1. GaInZnO4 (R3m, rhombohedral), substitutional Ag impurity at the In site, direction-averaged, ordered cell, neutral charge state with 2 unpaired electrons, n_def = 1×10^20 cm^-3: PBEsol (partly with r2SCAN force constants) + T-matrix and Boltzmann transport (remark: the same calculation in r2SCAN missed its lab check; leaves out scattering by the defect's spin or reorientation; the change in the bonds probably reaches beyond the atoms calculated; the real, disordered material conducts heat much less well) 300 K lattice thermal conductivity with phonon MFPs boundary-limited to 20 nm 5.27 W/(m K), 300 K lattice thermal conductivity with phonon MFPs boundary-limited to 100 nm 9.29 W/(m K), 300 K lattice thermal conductivity with phonon MFPs boundary-limited to 1000 nm 15.5 W/(m K)
2. bare CoSi2(111), ending in a Si-Co-Si trilayer, ordered monolayer of the carboxylic acid C7H6O2 (R-COOH → RCOO* + ½ H2, R = phenyl), 4.1 molecules per nm², 2 per cell: rev-vdW-DF2 average number of bonds between adsorbate and surface, Nb 2 per molecule, mean molecule–substrate oxygen–silicon bond distance 1.80 Å, O_ads–Co_surf bond distance 2.01 Å
3. reaction Zr(N(CH3)2)3Cp(g) + 4 AlH3(N(CH3)3)(g) → ZrAl3(s) + AlCp(g) + 4 N(CH3)3(g) + 3 CH3NCH2(g) + 15/2 H2(g): r2SCAN+rVV10//rev-vdW-DF2 (remark: this method missed its lab check, putting depositions too far uphill) reaction energy from total electronic energies 5.78 eV, free energy of reaction, ΔGr, at 200 °C and a partial pressure of 1 bar for each gas -1.46 eV, free energy of reaction, ΔGr, at 300 °C and a partial pressure of 1 bar for each gas -2.79 eV, free energy of reaction, ΔGr, at 400 °C and a partial pressure of 1 bar for each gas -4.14 eV
4. isolated slab with 6 metal-atom layers built from bulk ferroelectric Pca21 Hf0.5Zr0.5O2 in the (010) orientation, polar axis c, Hf and Zr in alternate planes, 2×1 cell, bare, doped with 1 Ti for Hf per 53 Å² cell, dopants in the outermost cation layer: one-shot HSE06 on r2SCAN+rVV10 orbitals and geometries (remark: the same calculation in r2SCAN+rVV10 missed its lab check) segregation energy, E(Ti at this site) − E(Ti at film center) -0.723 eV per Ti
5. a-GaZnO (Ga:Zn = 2:1), O atom (bonded to 1 Ga and 2 Zn; 3.69 Å from the defect) at an O vacancy holding one H (charge +1; as H on metal; the missing O was bonded to 2 Ga and 1 Zn; nearest metals Ga at 1.6 Å, Zn at 1.9 Å, Ga at 2.1 Å, Zn at 3.4 Å and Zn at 3.7 Å): HSE06 on r2SCAN geometries (remark: such values missed their lab check; a learned potential made the glass) ¹⁷O quadrupole coupling constant (C_Q) 6.76 MHz
6. intermediate in the aqueous cleavage of the Si-O bond of Si(NH2)(OH)2-OSiH3 (a cluster model of silicon oxynitride) by HF with H3PO4, 3 further explicit waters, etchant at 1 mol/L, its parts already together, associative path; at this point: adduct: ωB97M-V/SMD//B3LYP-D4 bond order (Wiberg) of the Si–O linkage to the departing fragment 0.68, central Si atomic charge (IAO) 1.89 e, IAO-derived partial atomic charge on the O being displaced -1.03 e, Si-F Wiberg bond order (new bond) 0.44
7. solid Ni(C14H20Si2) (C14H20Si2 has SMILES C[Si](C)(c1ccc[cH-]1)[Si](C)(C)[c-]1cccc1), P21/c molecular crystal with 8 formula units in the primitive unit cell: r2SCAN+rVV10//rev-vdW-DF2 (remark: the same calculation in rev-vdW-DF2 missed its lab check on differences between like compounds) static-lattice sublimation energy 115.0 kJ mol⁻¹, enthalpy of sublimation at 298 K, estimated as the static sublimation energy minus 2RT 110.0 kJ mol⁻¹
8. alpha-quartz SiO2 (P3221), Al on Si's site next to Hf on Si's site, charge 0, spin 1/2, about C1 symmetry, nucleus: Si with 4 O at 1.60 to 1.62 Å, 3.48 Å from the atom with the most spin: HSE (remark: HSE06, which gave the structure, may spread the hole too far; the isotropic part lacks core polarization) ²⁹Si principal hyperfine coupling constant (smallest in magnitude) 11.8 MHz, ²⁹Si principal hyperfine coupling constant (intermediate in magnitude) 14.1 MHz, ²⁹Si A-tensor eigenvalue of greatest magnitude 14.5 MHz